[r2SCAN+rVV10] Si(111), with one H on each top Si atom, etch step (*Si)3Si• + SF4(g) → (*Si)3SiF + SF3(g) (the dangling bond taking F from SF4), 1.15 nm² cell: ZPE(TS) − ZPE(adsorbed reactant) = -0.04 eV, zero-point energy correction to the TS energy with respect to the isolated reactants = -0.03 eV, ZPE(adsorbed reactant state) − ZPE(separated reactants) = 0 eV
[r2SCAN ΔSCF] amorphous HfO₂ sandwiched between TiN(001) electrodes, O atom (bonded to 2 Hf at 2.00 Å and 1 Ti at 2.04 Å; 2.9 Å from the defect's centre; 2.0 Å into the amorphous HfO2 from the electrode's outer plane) at O on N's site (in the electrode's outer plane) in a stack (remark: atoms' shifts narrowly missed their lab check; one small model of the interface; the stack has a lower, rebuilt form): XPS binding-energy shift of O 1s from the same atom's defect-free value = 0.08 eV
[HISS] vacant N site near the interface of Si₃N₄ on both polar faces of GaN, 5.1 Å into the amorphous Si3N4 from interface 1, the Ga face, (0001), of GaN against Si3N4, total charge +1, reaction: among the atoms of the N vacancy + H2, a step that breaks Si-N, Si-N and H-H and forms H-Si, N-Si, Si-H, Si-H and Si-N (remark: one path at one site in one model; a more direct path may be much lower; not checked against measurements): barrier for the forward reaction = 0.58 eV
[B2GP-PLYP-D3(BJ)//ωB97X-D3(BJ)] reaction PdOBr(g) + e⁻ → PdBr⁺(g) + O(g) + 2e⁻ (remark: not checked against measurements): 0 K thermochemical threshold energy = 11.62 eV
[HSE06 on r2SCAN geometries] amorphous mixed oxide of indium, gallium and zinc in the atomic proportions 3:1:1, H atom (neighbours In at 1.77 Å (which has 4 O), Ga at 2.02 Å (4 O); nearest O at 2.36 and 2.60 Å) at an O vacancy holding two H (charge +1; as two H on metals; the missing O was bonded to 1 In and 3 Zn; nearest metals Zn at 2.0 Å, Zn at 2.1 Å, In at 2.2 Å, Zn at 2.8 Å and Zn at 3.3 Å) (remark: a learned potential made the glass; the structure isn't a minimum in HSE06; this form is never the stable one in HSE06): isotropic ¹H HFCC = 182 MHz, ¹H A-tensor principal value (smallest by absolute value) = 179 MHz, intermediate-magnitude principal value of the ¹H hyperfine tensor = 181 MHz, ¹H hyperfine interaction along the principal axis of strongest coupling = 185 MHz
[r2SCAN with semicore states] amorphous Ga-Zn oxide (Ga:Zn = 1:1), O atom (bonded to 2 Ga and 1 Zn at 1.83 to 1.99 Å), defect-free, quenched sample 2 (remark: such values missed their lab check; a learned potential made the glass): ¹⁷O NMR quadrupolar coupling parameter C_Q = -4.71 MHz
[transition-state theory on rev-vdW-DF2//r2SCAN+rVV10] w-CoO(0001) with a bridging OH density of 5.7 × 10¹⁴ cm⁻² (Co native oxide model), reaction Mo(CO)6 → Mo(CO)5* + CO, in-plane cell area 1.40 nm², pressure of the gas 10 Pa (remark: this method missed its lab check on sticking probabilities; this method nearly closes the oxide's gap): Arrhenius parameter Ea for the rate constant from the adsorbed state at 250 °C = 0.74 eV, log10(k/s⁻¹) from the adsorbed state at 250 °C = 4.7, log kb (base 10, backward reaction, s⁻¹) at 250 °C = 8.1, lg of the reactive collision probability at the surface at 250 °C = -9.4
[r2SCAN meta-GGA] (415̄4) twin grain boundary in WC-structured MoP (remark: not checked against measurements): grain boundary energy (γgb) = 1.829 J/m², excess volume divided by interface area, δV = 0.25 Å
[r2SCAN-D4//ωB97X-D3(BJ)] the gas-phase reaction HfCpCl3 + HOSiH2OSiH2OH → Hf(OSiH2OSiH2OH)CpCl2 + HCl, second reactant: a molecular model of a pair of neighbouring silanols; surface modeled: silica (remark: not checked against measurements; the saddle lies below the separated products; a proton relay through the neighboring OH wasn't searched, and can be far lower; another of the model's groups binds in the highest saddle, which may lie too low): 298 K activation enthalpy for the singlet channel measured from the separated-reactant asymptote = -36.9 kJ mol⁻¹
[rev-vdW-DF2] Ru(CH₃C(CH)C(CH₂)CH₃)(CO)₃/Ru(101̄5): net Bader charge of the adsorbate = -1.13 e, adsorption-induced work function shift Δφ for a surface area of 1.69 nm² per adsorbate = 0.00 eV, maximum harmonic vibrational wavenumber of the adsorbate = 3082 cm⁻¹
[LC-ωPBE-D3(BJ)/SMD//B3LYP-D4] HF₂⁻ attack on cluster-modeled low-k organosilicate (Si(OH)F₂-CH₃) in water with Si-C bond rupture, 1 M etchant, 3 more waters treated explicitly, associative channel, distinct from the lowest-lying path found (remark: this method missed its lab check): Gibbs free energy of activation ΔG‡ at 25 °C for the greatest climb from the reactants or any previously reached minimum = 144.2 kJ mol⁻¹
[B2GP-PLYP-D3(BJ)//ωB97X-D3(BJ)] gas-phase dissociative ionization e⁻ + SiH2(OiPr) → SiH2⁺ + OiPr + 2 e⁻ (remark: not checked against measurements): 0 K thermochemical threshold energy = 12.79 eV
[ωB97M-V//ωB97X-D3(BJ)] dissociative electron capture by gaseous POI to give PO⁻ and atomic iodine (remark: not checked against measurements): 0 K thermochemical threshold energy = 1.21 eV
[RPBE at r2SCAN's lattice] wurtzite GaN, N–N defect pair (Nᵢ–Nᵢ), charge +2, Cs symmetry, local vibrational mode: the highest of 8 found about its light atoms, shared by the defect's N and N (remark: the defect has a further local mode, which wasn't calculated): ω_harm = 1365 cm⁻¹
[transition-state theory with Eckart tunneling on PW6B95-D3(BJ)//ωB97X-D3(BJ)] gas-phase abstraction from SiHCl₃ by atomic hydrogen to form SiHCl₂ and HCl: log10 k_HPL at 100 °C (k in cm³/molecule/s) = -19.4, log10 k_HPL at 200 °C (k in cm³/molecule/s) = -17.5, log10 k_HPL at 300 °C (k in cm³/molecule/s) = -16.2, log10 k_HPL at 400 °C (k in cm³/molecule/s) = -15.4
[r2SCAN+rVV10] La-doped monoclinic Hf₀.₇₅Zr₀.₂₅O₂ (P21/c) with La on 6.25% of cation sites and charge-compensating vacancies on 1.56% of O sites, stress-free, Hf₂₃Zr₇La₂O₆₃ SQS supercell, one configuration: effective coordination number (ECN) of La = 6.1, average bond length lav of La = 2.359 Å, effective coordination number (ECN) of Hf = 6.7, average bond length lav of Hf = 2.129 Å, effective coordination number (ECN) of Zr = 6.5, average bond length lav of Zr = 2.137 Å
[r2SCAN meta-GGA] RuAl (No. 221), Mg_Al at the (110) APB, 1/2[11̄1] translation, with the structure then moved off ideal parallel to the fault plane: dNN(Mg), site closest to fault plane = 2.611 Å, Mg nearest-neighbour distance far from the fault plane = 2.631 Å, defect relaxation volume away from the fault, in the bulk-like region = 3.0 Å3
[scalar-relativistic r2SCAN] pair of neutral Rh and Sb atoms in vacuum, energetically most favorable electronic state identified: HOMO level at 0.8 Å separation = -5.05 eV, HOMO level at 0.9 Å separation = -4.66 eV, HOMO level at 1 Å separation = -5.05 eV, HOMO level at 1.1 Å separation = -4.79 eV, HOMO level at 1.2 Å separation = -4.90 eV, HOMO level at 1.3 Å separation = -4.36 eV
[HSE06 (partly with r2SCAN force constants) + T-matrix and Boltzmann transport] 4H-SiC, Sn replacing Si (Sn_Si), 4H, Si(h) site, neutral defects at 1×10²⁰ cm⁻³, 300 K, RTA (remark: the same calculation in r2SCAN missed its lab check; from a small supercell, whose images affect the defect strongly): phonon frequency at 50% cumulative lattice thermal conductivity = 2.6 THz, MFP below which phonons contribute 50% of the lattice thermal conductivity = 1000 nm
[ωB97M-V/C-PCM//B3LYP-D4] the aqueous cleavage of the Ge-O bond of Ge(OH)F2-OGe(OH)3 (a cluster model of GeO2) by H2O2 (keeping its O-O bond), 3 further explicit waters, etchant at 1 mol/L, associative path (remark: this method missed its lab check): Gibbs free energy of activation ΔG‡ at 25 °C for the greatest climb from the reactants or any previously reached minimum = 26.1 kJ mol⁻¹, log₁₀(k_TST/s⁻¹) per bond (25 °C, [etchant] = 1 M) = 8.2
[rev-vdW-DF2] (0001) face of beta-Si₃N₄ carrying 6.0 NH₂ sites and 6.0 NH sites per nm², band of the symmetric N-H stretch of weakly hydrogen-bonded NH2 bonded to Si (2 modes per cell) at the reacting site after the step N-H* + Hf(MeCp)2Me(OMe) → N-Hf(MeCp)2(OMe)* + CH4, slab model with a cell area of 1.5 nm² (remark: such values missed their lab check in r2SCAN+rVV10; the product may have lower forms): intensity-weighted mean harmonic frequency = 3382 cm⁻¹
[rev-vdW-DF2] reaction H2* + F* → HF* + H* on Ru/Si-terminated CsCl-type RuSi(110): d(H–H) at the saddle point for the bond being cleaved = 0.94 Å, transition-state H–F distance for the bond being formed = 1.42 Å, magnitude of the imaginary vibrational wavenumber at the saddle point, slab kept rigid = 564 cm⁻¹, Bader charge on the adsorbate in the transition state (net) = -0.54 e, zero-point energy correction to the forward activation energy = -0.04 eV
[optB88-vdW//r2SCAN+rVV10] clean copper (111) surface, reaction Ru(EtCp)2 → C14H17Ru* + H* (by C-H scission; Ru(EtCp)2 = bis(ethylcyclopentadienyl)ruthenium) at a full inhibitor layer of 1,3-dimethylimidazol-2-ylidene (bound by IMe → C5H7N2* + ½ H2; 3.4 per nm²), 1.48 nm² periodic slab model (remark: not checked against measurements; the inhibitors move aside, over an unknown barrier): reaction energy with the products still adsorbed, referenced to the separated reactants = 1.46 eV
[PBE0-D3(BJ)//ωB97X-D3(BJ)] gas-phase dissociative ionization e⁻ + GeMe3(NMe2) → GeMe2(NMe2) + CH3⁺ + 2 e⁻ (remark: not checked against measurements): 0 K thermochemical threshold energy = 13.16 eV
[r2SCAN+rVV10] fluorinated bixbyite Y₂O₃(111) slab with a bridging F surface density of 3.1 nm⁻², etch step *YF2 + HCl(g) → *YF2-Cl + H (on 1 O) (HCl splitting its H-Cl bond), lateral cell size: 1.94 nm² (remark: charges from the smooth valence density): overall Bader (AIM) charge on the atoms of gas-phase origin with the products adsorbed on the surface = -0.11 e
[PBEsol on HSE06 geometries] α-quartz SiO₂ (No. 154), Cr replacing Si (Cr_Si), charge +1, spin 1/2, about C2 symmetry, nucleus: Si with 4 O at 1.59 to 1.69 Å, 3.15 Å from the atom with the most spin, mean of 2 alike (remark: the isotropic part lacks core polarization): isotropic hyperfine interaction with the ²⁹Si nucleus = -15.3 MHz, silicon-29 dipolar hyperfine coupling constant (A∥ − A_iso)/2 = -1.31 MHz
[ωB97M-V/C-PCM//B3LYP-D4] wet-etch step in which HF in water breaks the Ge-O bond of the GeO₂ cluster model GeF₃-OGe(OH)₃, explicit solvation by 3 further H2O, 1 mol dm⁻³ etchant, by an associative mechanism (remark: this method missed its lab check; the change with temperature is unreliable): log₁₀(k_TST/s⁻¹) per bond (80 °C, [etchant] = 1 M) = 7.5
[transition-state theory on r2SCAN+rVV10 (no better than guessing on published processes)] clean Ru(0001) compared with amorphous HfO₂ with an OH density of 6.7 nm⁻², initial uptake of tricarbonyl(trimethylenemethane)ruthenium after the inhibitor butanal (100 Pa; a layer with a one-molecule gap in each cell wherever it stays), precursor supplied at 10 Pa (remark: this method missed its lab check on sticking probabilities; first steps on ideal surfaces, not a film's selectivity; one patch of a glass that a learned potential made; the limits are for a further step that takes 1 s or no time; this approach missed its lab check on selectivity; uptake on HfO2 is rough; uptake on Ru(0001) is rough): minimum log10 ratio of the uptake rate on Ru(0001) to that on HfO₂ at 150 °C = 9.7, minimum log10 ratio of the uptake rate on Ru(0001) to that on HfO₂ at 250 °C = 8.4, minimum log10 ratio of the uptake rate on Ru(0001) to that on HfO₂ at 350 °C = 7.4, upper limit of log10(R_Ru(0001)/R_HfO₂) for uptake at 150 °C = 11.4, upper limit of log10(R_Ru(0001)/R_HfO₂) for uptake at 250 °C = 11.3, upper limit of log10(R_Ru(0001)/R_HfO₂) for uptake at 350 °C = 9.7
[r2SCAN-D4//ωB97X-D3(BJ)] gas-phase dissociative ionization e⁻ + GeMe3(StBu) → GeMe3 + StBu⁺ (rearranged) + 2 e⁻ (remark: not checked against measurements): 0 K thermochemical threshold energy = 9.48 eV
[r2SCAN meta-GGA] a-InGaZnO₄ obtained at a quenching rate of 270 K ps⁻¹, O atom (bonded to 3 In and 1 Ga; 2.74 Å from the defect) at an O vacancy holding one H (charge +1; as H on metal; the missing O was bonded to 2 In and 1 Ga; nearest metals Ga at 1.9 Å, In at 2.1 Å, In at 2.5 Å, Ga at 3.5 Å and In at 3.5 Å) (remark: not checked against measurements; a learned potential made the glass; without the cell's charged background, about 0.2 eV higher per unit of positive charge; with the core hole its sign may differ): O 1s XPS binding energy shift (initial-state approximation) referenced to the mean of all O sites in the defect-free film = 0.24 eV, O 1s binding energy shift without final-state effects, relative to the same atom in the absence of the defect = 0.26 eV
[a mean-field microkinetic model on rev-vdW-DF2 (worse than guessing on published processes)] thermal ALD of molybdenum films on Mo(110) from Mo(C₆H₆)₂, with O₃ as the second reactant, doses: 10 Pa for 2 s then 100 Pa for 10 s, with 5 s purges (remark: this model missed its lab check; the model has no sink for the precursor's carbon, so any that stays limits growth; saturation is unsure, as dense layers rebuild the surface; no growth of Mo, with solid MoO2 favoured; that may be false, as this functional puts deposition too far uphill; the lack of growth may be false, as a ligand can't leave in the model): net growth per cycle (GPC) of Mo at 100 °C = 0.00 atoms/nm², net growth per cycle (GPC) of Mo at 200 °C = 0.00 atoms/nm², net growth per cycle (GPC) of Mo at 300 °C = 0.00 atoms/nm²
[r2SCAN+rVV10] coherent epitaxial Ru layer on clean c-TaN(100) (remark: this method missed its lab check on wetting; depends on the slab's thickness, as the crystal is unstable; includes a change of the substrate itself; a soft, vacancy-free slab, unlike the real crystal; the slab's layers can slide, which moves energies by 0.2 eV): differential formation energy per atom of monolayer 1, unstrained bulk metal reference (wetting if negative) = 0.78 eV, γ(1 ML/substrate) − γ(bare substrate), with μ_metal = E_bulk = 1.29 J/m², per-atom atomization energy of the first adsorbed monolayer, to free atoms and the bare substrate = 5.89 eV